Computed values

F-terminated monoclinic HfO2(001) (7.6 bridging F/nm²), C atom (in C2H5O; bonded to 2 H, O and C) of reacted Si(OEt)4 (split into C6H15O3Si (on Hf and O) and C2H5O (on Hf)), coverage 0.95 per nm² by r²SCAN ΔSCF on r²SCAN+rVV10 geometries (remark: not checked against measurements; one of several forms of this termination; the surface is metastable, as it has a lower form; other products may be lower) => core-level C 1s binding-energy shift (relative to C bonded to 2 H, O and C in gaseous Si(OEt)4) -0.51 eV, initial-state part of the C 1s shift (relative to C bonded to 2 H, O and C in gaseous Si(OEt)4) 0.70 eV, final-state (screening) part of the C 1s shift (relative to C bonded to 2 H, O and C in gaseous Si(OEt)4) -1.21 eV
hydroxylated α-cristobalite SiO2(101) (single silanols, 4.9 OH/nm²), C atom (in C9H17N2O3Ti; bonded to H and 2 C; C-C 1.34 to 1.47 Å) of the adsorbed product of the step O-Ti(C5H5)(NMe2)2* + O3 → O-Ti(NMe2)2(C5H5O3)* (earlier: TiCp(NMe2)3 binds at O-H and loses NMe2 as HNMe2), coverage 0.61 per nm² by PBEsol ΔSCF on r²SCAN+rVV10 geometries (remark: not checked against measurements; the product may have lower forms) => core-level C 1s binding-energy shift (relative to C bonded to H, 2 C and Ti in gaseous TiCp(NMe2)3) 0.61 eV
hydroxylated α-Al2O3(0001) (15.3 bridging OH/nm²), C atom (in a molecule with no bond to the surface; bonded to 2 H, N and C; one of 2 alike) of intact adsorbed trimethyl(pyrrolidino)silane, coverage 0.73 per nm² by r²SCAN ΔSCF on r²SCAN+rVV10 geometries (remark: not checked against measurements) => core-level C 1s binding-energy shift (relative to C bonded to 2 H, N and C in gaseous SiMe3(NC4H8)) -0.88 eV, initial-state part of the C 1s shift (relative to C bonded to 2 H, N and C in gaseous SiMe3(NC4H8)) -0.02 eV, final-state (screening) part of the C 1s shift (relative to C bonded to 2 H, N and C in gaseous SiMe3(NC4H8)) -0.86 eV
clean m-ZrO2(-111), C atom (in C12H29N3Ta; bonded to N and 3 C) of reacted Ta(NtBu)(NEt2)3 (split into C12H29N3Ta (on O and Zr) and C4H10N (on Zr)), coverage 0.56 per nm² by HSE06 ΔSCF on r²SCAN+rVV10 geometries (remark: not checked against measurements; other products may be lower) => core-level C 1s binding-energy shift (relative to C bonded to N and 3 C in gaseous Ta(NtBu)(NEt2)3) 0.36 eV